First-principles data

According to PBEsol, TiSiO4 in Cmmm has a crystal density of 4.258 g/cm³, an average nearest-neighbor distance ⟨d<sub>NN</sub>⟩ of 1.825 Å, a unit cell dimension a of 6.236 Å, a cell length b of 6.292 Å, a lattice parameter c of 2.782 Å and an average nearest-neighbor distance at the 6-coordinate Ti site of 1.938 Å.

At the PBEsol level, hexagonal NaNbS<sub>2</sub> in #194 (+3% biaxial strain in the (10-10) plane, other dimensions held) shows a hole effective mass m<sub>h</sub>* harmonically averaged over directions of 0.655 m_0, an energy relative to the unstrained structure of 17.63 meV/atom and an average in-plane stress (tensile positive) of 4.946 GPa.

According to PBEsol, tetragonal ThGa<sub>2</sub> in #141 (+1.6% biaxial strain in the (001) plane) has a lowest optical phonon frequency at Γ (imaginary shown as negative) of 52.83 cm^-1.

According to MACE-MPA-0 (machine-learned potential), monoclinic B<sub>6</sub>N<sub>5</sub>P in #8 (-2.4% biaxial strain in the (001) plane) has an energy relative to the unstrained structure of 13.81 meV/atom and an average in-plane stress (tensile positive) of -13.34 GPa.

According to HSE06@PBE, a sheet of Bi2Te2Se (+2% biaxial strain in its plane) has a computed E<sub>g</sub>^dir of 1.582 eV.

At the PBE level, rhombohedral Fe<sub>4</sub>Pd in #166 shows a formation energy of 0.06 eV/atom.

At the PBE+D3(BJ) level, trigonal Ga4S2SeTe in P3m1 (biaxially strained by +0.8% in the (0001) plane) shows a strain component in the direction normal to (0001) of -0.479 %.

According to PBE, trigonal In<sub>2</sub>AlP<sub>2</sub>As in #156 has a bulk modulus B<sub>0</sub> of 62 GPa.